Simulation summary

When a (010)-oriented NbW surface (space group Cmmm, No. 65) (9.0 Å thick) is calculated with DFT (LDA), the N(E) within ~0.2 eV of E_F is 0.867 states/eV per atom.
When a (11-20)-oriented TaP surface (space group P-6m2, No. 187) (16.4 Å thick) is calculated with DFT-PBEsol, the N(E) within ~0.2 eV of E_F is 0.365 states/eV per atom.
We ran DFT (LDA) on a (100)-oriented TiTaAl4 surface (space group P2/m, No. 10) (18.1 Å thick) and found that its N(E) within ~0.2 eV of E_F is 0.440 states/eV per atom.
When a (10-10) film of PtTe2 (about 14 Å thick) is calculated with DFT-PBEsol (remark: doubtful), the N(E) within ~0.2 eV of E_F is 0.361 states/eV per atom.
When the (0001) surface of Fe3Ni2 (space group R-3m) (8.1 Å film) is calculated with DFT (r2SCAN), the N(E) within ~0.2 eV of E_F is 0.987 states/eV per atom, the spin polarisation in the vicinity of the Fermi level is -73.84 % and the maximum site-projected spin moment is 3.257 μ_B.
We ran DFT (LDA) on a (110)-oriented L10 NiCu surface (space group P4/mmm, No. 123) (10.5 Å thick) (remark: doubtful) and found that its N(E) within ~0.2 eV of E_F is 1.378 states/eV per atom.
When a (001)-oriented film of MnSe2 (~9 Å thick) is calculated with DFT (r2SCAN) (remark: not the ground state), the N(E) within ~0.2 eV of E_F is 0.485 states/eV per atom, the spin polarisation in the vicinity of the Fermi level is -3.19 % and the maximum site-projected spin moment is 3.531 μ_B.
We ran DFT-PBEsol on a (10-10)-oriented Ti4Al2CN surface (space group P-3m1, No. 164) (10.4 Å thick) and found that its N(E) within ~0.2 eV of E_F is 0.712 states/eV per atom.
When Hf2InC MAX phase is calculated with DFT-PBE, the N(E) within ~0.2 eV of E_F is 0.247 states/eV per atom.
We ran BLYP on Sc3Pb (space group I4/mmm, No. 139) and found that its N(E) within ~0.2 eV of E_F is 1.459 states/eV per atom and its average Fermi velocity is 1.713 10⁵ m/s.
We ran DFT-PBE on a (110)-oriented LaIrP surface (space group I4_1md, No. 109) (7.3 Å thick) and found that its N(E) within ~0.2 eV of E_F is 0.482 states/eV per atom.
When a (100)-oriented TiVGe2Si2 surface (space group C2, No. 5) (8.3 Å thick) is calculated with DFT (r2SCAN), the N(E) within ~0.2 eV of E_F is 0.589 states/eV per atom.
When the (001) surface of PtSn4 (space group Ccce) (12.8 Å film) is calculated with DFT-PBEsol, the N(E) within ~0.2 eV of E_F is 0.467 states/eV per atom.
We ran DFT-PBE on a (100)-oriented PdPtGe2 surface (space group Pmn2_1, No. 31) (3.6 Å thick) and found that its N(E) within ~0.2 eV of E_F is 0.369 states/eV per atom.
We ran DFT-PBE on a (11-20)-oriented CuCrSe2 surface (space group R3m, No. 160) (3.6 Å thick) and found that its N(E) within ~0.2 eV of E_F is 0.411 states/eV per atom, its spin polarisation in the vicinity of the Fermi level is 100 % and its maximum site-projected spin moment is 3.358 μ_B.
When the (010) surface of Ag2PdSn (space group P21/m) (4.7 Å film) is calculated with DFT-PBEsol (remark: doubtful), the N(E) within ~0.2 eV of E_F is 0.416 states/eV per atom.
We ran DFT (r2SCAN) on a (11-20)-oriented TaNbCN surface (space group P3m1, No. 156) (7.5 Å thick) and found that its N(E) within ~0.2 eV of E_F is 0.523 states/eV per atom.
We ran DFT-PBE on a (001)-oriented Ta2WSi6 surface (space group C222, No. 21) (13.1 Å thick) and found that its N(E) within ~0.2 eV of E_F is 0.593 states/eV per atom.
When a (111)-oriented film of Ag3Au (~9 Å thick, outermost Au replaced by Sb) is calculated with revPBE (remark: doubtful), the N(E) within ~0.2 eV of E_F is 0.495 states/eV per atom.
When PtPdSn8 (space group C222, No. 21) is calculated with DFT (LDA), the N(E) within ~0.2 eV of E_F is 0.358 states/eV per atom.
We ran DFT (LDA) on Ge2SiC (space group R3m) and found that its N(E) within ~0.2 eV of E_F is 0.143 states/eV per atom and its average Fermi velocity is 4.461 10⁵ m/s.
We ran AM05 on a (10-11)-oriented Ba2N surface (space group R-3m, No. 166) (10.1 Å thick) and found that its N(E) within ~0.2 eV of E_F is 0.310 states/eV per atom.
When a (001)-oriented RuCo6 surface (space group C2/m, No. 12) (11.0 Å thick) is calculated with DFT-PBEsol, the N(E) within ~0.2 eV of E_F is 1.452 states/eV per atom, the spin polarisation in the vicinity of the Fermi level is -34.61 % and the maximum site-projected spin moment is 1.818 μ_B.
When a (11-20)-oriented RhCo surface (space group P-6m2, No. 187) (5.3 Å thick) is calculated with DFT-PBE, the N(E) within ~0.2 eV of E_F is 1.288 states/eV per atom, the spin polarisation in the vicinity of the Fermi level is -60.44 % and the maximum site-projected spin moment is 2.109 μ_B.